Computed values

1. rhombohedral K3TaS4 [R3m]: r2SCAN+rVV10 density ρ 3.17 g/cc, cohesive energy 4.38 eV per atom
2. tetragonal In2GeSe (001) surface [I-42d]: r2SCAN+rVV10 surface energy γ 0.75 J/m2
3. cubic YMnFe4 (210) surface [F-43m]: r2SCAN surface energy γ 1.76 J/m2
4. Ti5C4O [I4/m], (001) surface: r2SCAN work function 3.57 eV
5. cubic YHf3C4 (211) surface [Pm-3m]: r2SCAN surface energy γ 2.09 J/m2
6. trigonal CuSi2P3 [P3_1]: r2SCAN+rVV10, without spin-orbit coupling, averaged at 300 K, over all directions average effective mass of holes 0.42 m_e
7. MgMnGe3O8 [P63mc], (10-10) surface: r2SCAN+U surface energy γ 1.18 J/m2
8. monoclinic Co6NiCuB4 (111) surface [Pm]: r2SCAN surface energy γ 2.61 J/m2
9. PbGe2Te4 [R-3m], start: r²SCAN: G0W0 from r2SCAN τ_e at 2 eV (G₀W₀) 19.3 fs, inelastic mean free path (IMFP) of 2 eV electrons from G₀W₀ 10.1 nm, G0W0 quasiparticle lifetime of holes 2 eV below the Fermi level 3.3 fs, inelastic scattering length of holes at 2 eV in the G0W0 approximation 2.2 nm, inelastic mean free path (IMFP) of 5 eV electrons from G₀W₀ 1.6 nm
10. TaWOsB [Cmc21]: PBEsol shear modulus 166 GPa, elastic modulus (E) 426 GPa
11. orthorhombic Ga [Pnnm]: PBEsol magnetization M 0.00 μB per atom
12. rhombohedral Tb4Mn3GeO14 [R-3m]: HSE06 (remark: 4f levels left out) computed band-gap energy 2.98 eV
13. orthorhombic GeO2 [Pbcn], element: Ge: harmonic phonons in HSE06 (as a correction to r2SCAN's) one-dimensional root-mean-square displacement of germanium at 0 K (HSE06) 0.0314 angstrom, one-dimensional root-mean-square displacement of germanium at 298 K (HSE06) 0.049 angstrom
14. tetragonal CsZnBi2 [I4/mmm]: r2SCAN computed band-gap energy 0.00 eV
15. Bi7TaO16 [P-1], temperature: 300: Boltzmann equation in r2SCAN orientationally averaged κ_lat at room temperature from r2SCAN 3.28 W/(m K), lattice thermal conductivity along the least conductive direction at room temperature (BTE, r2SCAN) 2.34 W/(m K), anisotropy factor κ_lat(max)/κ_lat(min) at room temperature from the BTE with the r2SCAN meta-GGA 1.80, r2SCAN average phonon linewidth-to-frequency ratio at room temperature 2.6 %, off-diagonal share of the lattice thermal conductivity at room temperature from r2SCAN Boltzmann transport 13.68 %
16. hexagonal MgRu3B4 [P6_3/m]: r2SCAN+rVV10 density ρ 7.63 g/cc, formation energy with respect to competing phases 118 meV per atom, cohesive energy 6.10 eV per atom, density of states at the Fermi energy 0.28 per eV per atom
17. tetragonal SrCaNi2H6 [P4/mmm]: r2SCAN lowest principal plasma energy 4.84 eV, E_p,mid/E_p,max of the three principal plasma energies 1, fraction of incident solar radiation absorbed by a flat surface 42 %, light transmittance τ_v of a layer of thickness 200 nm under daylight illumination 4 %, localised surface plasmon Q factor (−ε_1/ε_2) for 555 nm light 0.00, reflectance (555 nm) 14 %
18. orthorhombic Zr4Ti5As2 [Pbam]: LDA shear modulus 60 GPa, elastic modulus (E) 157 GPa
19. rhombohedral AlB2 [R-3m]: r2SCAN volume 9.0 Å3/atom
20. rhombohedral Ni3In2SbO8 [R-3m]: r2SCAN formation enthalpy -1.40 eV per atom
21. rhombohedral Y2Th2N3 [R-3m]: r2SCAN magnetization M 0.00 μB per atom
22. Ruddlesden-Popper SrLa2Al2O7: HSE06 magnetization M 0.00 μB per atom
23. GaAl(BO3)2 [R-3], temperature: 300, grain: 20, mass of: Ga, mass: 27.0: Boltzmann equation in r2SCAN, with Ga's mass set to 27 off-diagonal share of the phonon thermal conductivity at room temperature from r2SCAN Boltzmann transport with one atomic species assigned a different mass 1.35 %, four-phonon contribution to the total scattering rate of heat-carrying phonons at room temperature with one element's mass modified (BTE, r2SCAN) 3.5 %, Λ_50 at room temperature (phonon BTE, r2SCAN, mass of one element changed) 31.9 nm, κ_L along a at room temperature (BTE, r2SCAN, one element's mass modified) 34.36 W/(m K), r2SCAN lattice thermal conductivity κ_lat in the b direction at room temperature from the Boltzmann transport equation with one element's mass altered 34.36 W/(m K), κ_L along c at room temperature (r2SCAN BTE, mass of one atomic species changed) 32.17 W/(m K)
24. tetragonal Ga4SnSb2Se [I-42m]: r2SCAN+rVV10 computed minimum direct band gap 0.35 eV